First-principles data

crystal, system, functional, remark, result
the gas-phase dissociation TeMe(OtBu)⁻ → TeMe + OtBu⁻, -, ωB97M-V//ωB97X-D3(BJ), not checked against measurements, dissociation energy at 0 K 0.92 eV
amorphous Ga-Zn-O with Ga:Zn = 1:2, "O atom (bonded to 4 Zn; 2.78 Å from the defect) at an O vacancy with one H 3.9 Å away (charge -1; as H on metal; the missing O was bonded to 1 Ga and 3 Zn; the metals nearest to the vacant site are Zn at 1.5 Å, Zn at 1.6 Å, Zn at 1.8 Å, Zn at 2.0 Å and Zn at 3.3 Å)", r2SCAN, "not checked against measurements; a learned potential made the glass; metals trap two of the electrons, and in HSE06 such forms are almost never as stable as charge +1; without the cell's charged background, about 0.2 eV higher per unit of positive charge; with the core hole its sign may differ", initial-state ΔBE(O 1s) vs. the O mean in the defect-free film -0.31 eV; defect-induced initial-state shift in the O 1s binding energy of the same atom 0.13 eV
"fluorinated wurtzite ZnO(10-10), with 11.9 F per nm²", "O atom (bonded to Mo, and to Zn of the surface; one of 2 alike) of intact adsorbed MoO2Cl2, coverage 0.75 per nm²", PBEsol ΔSCF on r2SCAN+rVV10 geometries, "not checked against measurements; the surface is metastable, as it has a lower form; partly dissociated, with a bond stretched by over 18%; at best metastable, as a reacted form is lower; a bond of the surface opens", "EB(O 1s) − EB(O 1s, O bonded to Mo in MoO2Cl2 gas) -1.00 eV"
ZB gallium(III) arsenide, "selenium–oxygen defect pair (Se_As–O_As), charge +1, spin 1/2, about Cs symmetry, nucleus: As with 4 Ga at 2.44 to 2.46 Å, 2.46 Å from the atom with the most spin, mean of 2 alike", PBEsol on HSE06 geometries, this charge is never the stable one, quadrupole coupling constant e²qQ/h of ⁷⁵As 30.9 MHz; site spin magnetisation (Voronoi-cell integration) 0.075 electrons